Calculated properties

[HSEsol+SOC] SrMgAu2Ga2 in P-3m1, No. 164: volume = 20.9 Å3/atom
[GGA-PBEsol] La4Pt4SbP3 in Imm2, No. 44: volume = 21.7 Å3/atom